Computed values

1. amorphous phase of InGaZnO₄ (3 K/ps quench), O atom (bonded to 1 In, 1 Ga and 2 Zn; 3.29 Å from the defect) at an O vacancy holding one H (charge -1; as H on metal; the missing O was bonded to 1 In, 1 Ga and 2 Zn; nearest metals Ga at 1.2 Å, Ga at 1.7 Å, Ga at 2.8 Å, Zn at 3.0 Å and In at 3.3 Å): r²SCAN (remark: such values missed their lab check; a learned potential made the glass; it may ionize in a larger cell; metals trap two of the electrons, and in HSE06 such forms are almost never as stable as charge +1; the sign means little, as η is near 1) electric quadrupole coupling constant C_Q of the O-17 nucleus 3.12 MHz, ηQ 0.99